Crystal & Space group & System & Functional & Result \\
\hline
monoclinic TaPt$_{7}$ & C2/m & - & HSE06 & mean density of states in a window of roughly ±0.2 eV centred on E$_{F}$ 0.436 states/eV per atom \\
rhombohedral KTlInTiCl$_{6}$ & R3 & +1% (11$\bar{2}$0) biaxial strain & PBEsol & V/N 28.9 Å³/atom \\